First-principles data

Calculations on Pt on Si's site in 4H-SiC (P63mc) (4H polytype, hexagonal (h) Si site, charge -1, 3 unpaired electrons, no free-carrier scattering, 1e20 defects/cm³, averaged over directions) with HSE06 (partly with r2SCAN force constants) + T-matrix and Boltzmann transport (remark: the same calculation in r2SCAN missed its lab check on dopants that give free carriers; the defect's scattering is probably a little low; leaves out scattering by the defect's spin or reorientation; from a small supercell, whose images affect the defect strongly) yield a lattice thermal conductivity at 300 K with defect scattering from force-constant changes only of 295 W m⁻¹ K⁻¹.